DFT results

r2SCAN0 predicts that cubic SiH₄ [I-43m, cubic] has a calculated direct band gap of 9.366 eV and a median ħω of optical transitions of 10.91 eV. GW (G0W0 from PBEsol) predicts that monoclinic Zn₄SiGe₃O₁₂ [Cm, monoclinic] (ε_biax = +3% in the (010) plane) has a calculated direct band gap of 5.387 eV.